Computed values

Task: estimate the rev-vdW-DF2 result for the reaction Ni(CH2CHCH2)(Cp)* + H* → Ni(Cp)* + CH3CHCH2* on Ni/Si-terminated NiSi(111) (remark: this method puts whole depositions too far uphill).
Answer: ΔE_rxn (species adsorbed separately) -2.06 eV

Task: estimate the rev-vdW-DF2//r2SCAN+rVV10 result for the reaction Si (second layer) + Ge (top layer) → Si (top layer) + Ge (second layer) (direct exchange between the top two layers; the two bonded atoms swap places directly, with no adatom or vacancy to help) on clean Ge(001)-(2×1) (surface cell area 2.56 nm²) (remark: not checked against measurements).
Answer: energy of the products relative to the reactants 0.33 eV and ΔEr (product at best site found) 0.19 eV

Q: What does RPBE//rev-vdW-DF2 give for the surface reaction MoCl5(ads) + Si(ads) → MoCl4(ads) + SiCl(ads) on Mo(321) (remark: this method puts whole depositions too far uphill)?
A: The ΔE_rxn (species adsorbed separately) is -0.04 eV.

Task: estimate the rev-vdW-DF2 result for surface decomposition of Al(C2H5)Cl* to Al(C2H5)* + Cl* on the Al termination of Al3Ti(110) (remark: this method puts whole depositions too far uphill).
Answer: ΔE_rxn (species adsorbed separately) 0.27 eV

Task: estimate the rev-vdW-DF2//r2SCAN+rVV10 result for the reaction Ru(tmm)(CO)3 → Ru(tmm)(CO)2* + CO* (Ru(tmm)(CO)3 = tricarbonyl(trimethylenemethane)ruthenium) at a full inhibitor layer of CF3COOH (bound by CF3COOH → C2O2F3* + ½ H2; 5.6 per nm²), less one molecule per cell, on clean (100) surface of TiN (1.78 nm² surface unit cell) (remark: not checked against measurements).
Answer: ΔE, separated reactants → adsorbed products 0.89 eV

Q: What does optB88-vdW//rev-vdW-DF2 give for CH3N* → CH3* + N* on the Si-terminated (10-11) surface of hexagonal MoSi2 (remark: not checked against measurements)?
A: The ΔE_rxn (species adsorbed separately) is 0.13 eV.

Q: What does r2SCAN on r2SCAN+rVV10 geometries give for the reaction Si-H + HCl → Si-Cl + H2 of one molecule with one Si-H bond in non-crystalline SiC hydrogenated to 42 at.% H (cell formula Si40C44H60) (min. found across such bonds) (remark: the same calculation in r2SCAN+rVV10 missed its lab check on reaction energies; the glass is a bond-switching model)?
A: The E(reacted glass) + E(gas-phase by-product) − E(pristine glass) − E(gas-phase reactant) is -0.91 eV.

Task: estimate the RPBE//rev-vdW-DF2 result for the bond-breaking step that turns adsorbed CH3N(C)CH2CH into adsorbed CH3N(C)CH2C plus hydrogen adatom on Al/Co-terminated CoAl(110) (remark: not checked against measurements; the program warned about an electronic state).
Answer: ΔE_rxn (species adsorbed separately) -0.65 eV

Task: estimate the optB88-vdW//rev-vdW-DF2 result for the reaction (Cp)* → cyclo[CCHCHCHCH]* + H* on Rh(111) precovered with 3.0 I per nm² (1.01 nm² surface supercell) (remark: not checked against measurements).
Answer: ΔE_rxn (species adsorbed separately) 0.77 eV

Task: estimate the rev-vdW-DF2 result for the reaction H2O* → OH* + H* on Ru(0001) precovered with 7.9 O per nm² (1.02 nm² cell) (remark: not checked against measurements).
Answer: ΔE_rxn (species adsorbed separately) 0.52 eV

Task: estimate the r2SCAN+rVV10 result for the reaction CoCp2 → C10H9Co* + H* (by C-H scission; CoCp2 = bis(cyclopentadienyl)cobalt) on Co (0001), bare (0.84 nm² surface unit cell) (remark: not checked against measurements).
Answer: ΔE, separated reactants → adsorbed products -1.85 eV

Task: estimate the optB88-vdW//rev-vdW-DF2 result for the NH3* + O* -> NH2* + OH* step on the Si-terminated C54-TiSi2(111) slab (remark: not checked against measurements).
Answer: ΔE_rxn (species adsorbed separately) 0.25 eV